Simulation summary

LAK on r2SCAN geometries run on amorphous InGaZnO4 of low density (4.75 g/cm³), In atom (bonded to 5 O; 2.51 Å from the defect) at interstitial H (charge -1; as a hydroxyl; nearest metals Ga at 2.4 Å, In at 2.5 Å, Zn at 2.7 Å, In at 2.9 Å and In at 3.0 Å) (remark: such values missed their lab check, which had only other elements; a learned potential made the glass; metals trap two of the electrons, and in HSE06 such forms are almost never as stable as charge +1) finished: indium-115 quadrupolar coupling C_Q = -169 MHz